Simulation summary

PBEsol+DMFT gives NbSn (Pm$\bar{3}$m) a largest paramagnetic-state d-shell local moment at long times of 0.159 μB, a largest instantaneous d-shell magnetic moment of 1.787 μB and a quasi-particle mass in units of the bare band mass of 1.131.